Calculated properties

crystal	symmetry	system	measured	functional	result
B20 AlPt	P213	+1.6% biaxial strain in the (111) plane	-	r2SCAN	electronic DOS in a window of about ±0.2 eV centered on the Fermi energy 0.201 states/eV per atom; ΔE vs. the undeformed cell 7.217 meV per atom; avg. in-plane stress (+ = tension) 4.792 GPa
InMgRh2	P4/mmm	-	-	HSE06	θ_D from elastic constants 397.1 K
L12 Ni3Mn	Pm-3m	+2% uniaxial strain along [110], other dimensions held	unstrained Ni3Mn (Pm-3m): ordered moment = 3.2 μB (for Mn, ordered alloy)	HSE06	electronic DOS in a window of about ±0.2 eV centered on the Fermi energy 0.328 states/eV per atom; spin polarisation in the vicinity of the Fermi level -26.31 %; largest atomic spin magnetic moment 3.971 μB; ΔE vs. the undeformed cell 4.051 meV per atom; longitudinal stress in uniaxial tension (+) or compression (−) 5.303 GPa
SrGeF	R-3m	-	-	SevenNet-0+D3(BJ) (machine-learned potential)	enthalpy of formation -2.20 eV per atom
Sc2FeRuIn2	Amm2	+1.2% uniaxial strain along [100]	-	r2SCAN+rVV10	ΔE vs. the undeformed cell 1.344 meV per atom; longitudinal stress in uniaxial tension (+) or compression (−) 2.052 GPa
RuNiCu4	P4/mmm	-	-	LDA	mean atomic volume 11.2 A^3/atom
Co2AlSi2	P-3m1	-	-	HSE06	minimum optical phonon frequency ω_min at the Γ point (imaginary modes negative) 233.9 cm^-1
ZnNiBa	P63/mmc	-	-	MACE-MPA-0 (machine-learned potential)	bulk elastic modulus 36 GPa